| formula | system | theory | result |
|---|---|---|---|
| first intermediate in the aqueous cleavage of the B-O bond of B(OH)F-OSi(OH)3 (a cluster model of borosilicate glass) by HF with H3PO4 | 3 further explicit waters, etchant at 1 mol/L, its parts already together, associative path; at this point: adduct | ωB97M-V/SMD//B3LYP-D4 | WBI of the B–O bond to the leaving group 0.81; IAO charge on the central B atom 1.00 e; IAO atomic charge on the departing O atom -0.91 e |
| the first transition state in the aqueous cleavage of the B-O bond of B(OH)2-OSi(OH)3 (a cluster model of borosilicate glass) by HF2⁻ | 4 further explicit waters, etchant at 1 mol/L, associative path; at this point: B-F forms and H transfer | ωB97M-V/SMD//B3LYP-D4 | WBI of the B–O bond to the leaving group 0.88; IAO charge on the central B atom 0.92 e; IAO atomic charge on the departing O atom -0.89 e; WBI of the forming B–F bond 0.28 |